Simulation summary

Q: What does HSE06 give for silicon-site silver in 4H-CSi (4H polytype, charge -2, spin 1/2, on the hexagonal site of Si, about C1 symmetry, nucleus: Si with 4 C at 1.84 to 1.90 Å, 1.84 Å from the atom with the most spin) (remark: rough, as it's sensitive to the k-mesh; the isotropic part lacks core polarization)?
A: The isotropic part of the ²⁹Si hyperfine tensor is 22.1 MHz and the ²⁹Si dipolar hyperfine coupling T (A∥ = a_iso + 2T) is -0.72 MHz.

Q: What does r2SCAN on HSE06 geometries give for Au on Si's site next to interstitial Mn in diamond cubic Si (Fd-3m) (charge -1, spin 5/2, about C3v symmetry, nucleus: Si with 3 Si at 2.33 to 2.39 Å, 1 Au at 2.43 Å and 1 Mn at 2.76 Å, 2.76 Å from the atom with the most spin, mean of 3 alike) (remark: sensitive to the k-mesh; rough, as it's sensitive to the k-mesh; the isotropic part lacks core polarization)?
A: The isotropic part of the ²⁹Si hyperfine tensor is -6.15 MHz and the ²⁹Si dipolar hyperfine coupling T (A∥ = a_iso + 2T) is -1.71 MHz.

Q: What does r2SCAN on HSE06 geometries give for an interstitial iridium atom in beta-N4Si3 (P6_3/m, no. 176) (charge -2, spin 1/2, about C3h symmetry, nucleus: Si with 4 N at 1.72 to 1.74 Å, 6.05 Å from the atom with the most spin, mean of 6 alike) (remark: this charge is never the stable one; the isotropic part lacks core polarization)?
A: The isotropic part of the ²⁹Si hyperfine tensor is -1.25 MHz and the ²⁹Si dipolar hyperfine coupling T (A∥ = a_iso + 2T) is -0.05 MHz.